Calculated properties

## TiNiCuAl (F-43m), (110) surface, slab thickness = 10.4 Å
r²SCAN+rVV10 results
vacuum work function: 4.40 eV

## MoVTe4 (P-3m1), Vac_Te^× defect (site 2 of 4), cell size N_atoms = 36
r2SCAN results
total spin magnetic moment of the cell: 8 Bohr magnetons
maximum atom-resolved spin moment: 1.989 Bohr magnetons

## Ba4SrMg3Si4 (Pm)
LAK results
remark: doubtful
hole effective mass (harmonic mean over directions): 0.809 m₀

## Hg2SeS (P21/m)
rev-vdW-DF2 results
remark: doubtful
hole effective mass (harmonic mean over directions): 0.756 m₀

## LaCr4Se8 (R-3m), vanadium-on-Cr substitution (site 2 of 2), site fraction 1/8
PBEsol results
ΔE_sub: -0.67 eV

## TiNb2Sn (P42/mmc), neutral Sn-on-Nb antisite, 32-atom cell, from the pure elements
PET-MAD-S 1.6 (machine-learned potential) results
formation energy: 0.50 eV

## WFe5Al4 (P4/mmm)
HSE06 results
net magnetic moment μ: 1.28 μB/atom

## ZrPd5Ga (P4/mmm), neutral Pd-on-Ga antisite, 28-atom cell, from the pure elements
PET-MAD-S 1.6 (machine-learned potential) results
formation energy: 2.39 eV

## Y2Pt2In (P4/mbm)
PBEsol results
formation energy: -1.08 eV/atom

## BaCrO4 (Cmcm), (001) surface, 15.9 Å film
HSE06 results
CBM depth below vacuum: 3.94 eV

## Hf3Ti2Se9Te (P3m1), neutral Hf vacancy (site 1 of 3), 45-atom cell
r²SCAN+D3(BJ) results
DOS near EF (about ±0.4 eV): 0.347 states/eV per atom

## Co2PtNi9 (P-3m1)
r2SCAN results
net magnetic moment μ: 0.91 μB/atom